Q: What does r²SCAN give for Bi incorporated on the Se sublattice (next to 3 Li, 2 Mn and 1 Sc) in lithium scandium manganese selenide (Li2ScMnSe4) in #10 (1 in 16) (remark: doubtful: it includes the strain energy of another functional's geometry)?
A: The substitution energy E_sub is 2.26 eV.

Task: estimate the r²SCAN result for neutral Cr on the Cu site in CrPt6Cu intermetallic in #225 (32-atom cell) (remark: doubtful).
Answer: net spin magnetisation per cell 14.92 μ_B